Calculated properties

FePtPd in Imm2; EAM (force field); wavenumber of the lowest-lying optical phonon at the Brillouin zone centre (negative if imaginary) 104.5 cm-1
GeBr2, nanosheet; PET-OMAD-S (machine-learned potential); wavenumber of the lowest-lying optical phonon at the Brillouin zone centre (negative if imaginary) 67.35 cm-1
MoWS4 in P-6m2; PBE+D3(BJ); wavenumber of the lowest-lying optical phonon at the Brillouin zone centre (negative if imaginary) 33.87 cm-1; ε_∞ (isotropic average) 12.18; directionally averaged long-wavelength refractive index 3.490
BaSb2O6 in P-31m, +2.4% biaxial strain in (0001), no Poisson relaxation; CHGNet 0.3.0 (machine-learned potential); wavenumber of the lowest-lying optical phonon at the Brillouin zone centre (negative if imaginary) 62.46 cm-1
CuCdSn2O6 in R3; MACE-MPA-0 (machine-learned potential); wavenumber of the lowest-lying optical phonon at the Brillouin zone centre (negative if imaginary) 100.9 cm-1
Ni6BAs2 in P-62m; DFT-LDA; wavenumber of the lowest-lying optical phonon at the Brillouin zone centre (negative if imaginary) 144.3 cm-1
CrW3NbN5 in P3m1; PET-OMat-S (machine-learned potential); wavenumber of the lowest-lying optical phonon at the Brillouin zone centre (negative if imaginary) -35.91 cm-1
Si5Ge3 in P-43m; GGA-PBE; wavenumber of the lowest-lying optical phonon at the Brillouin zone centre (negative if imaginary) 99.40 cm-1
D03 GaFe3; GGA-PBEsol; wavenumber of the lowest-lying optical phonon at the Brillouin zone centre (negative if imaginary) 212.4 cm-1
Ba2OS in R-3m, (0001) in-plane biaxial strain of +1%; GGA-PBEsol; wavenumber of the lowest-lying optical phonon at the Brillouin zone centre (negative if imaginary) 64.44 cm-1; ε_∞ (isotropic average) 4.887; directionally averaged long-wavelength refractive index 2.211; double refraction (n_e − n_o) 0.004
LiAlPBr in R3m; PET-OMAD-S (machine-learned potential); wavenumber of the lowest-lying optical phonon at the Brillouin zone centre (negative if imaginary) 52.93 cm-1
ZrSiC2 in R3m, +3.6% biaxial strain in the (0001) plane; GGA-PBEsol; wavenumber of the lowest-lying optical phonon at the Brillouin zone centre (negative if imaginary) 145.0 cm-1